First-principles data

formula  symmetry  case  theory  result
K4Zn4As2BiSb  I4mm  -  r²SCAN+SOC  volume 27.0 Å³/atom
Ta2Si  I4/mcm  -0.8% uniaxial strain along [100]  r²SCAN  volume 16.0 Å³/atom
PdPbS4  P2/m  -  LDA (VWN)  theoretical band gap 0.00 eV
AgGaTe2  Amm2  -2.4% uniaxial strain along [010]  HSE06  density of states within about 0.4 eV of the Fermi level 0.138 states/eV per atom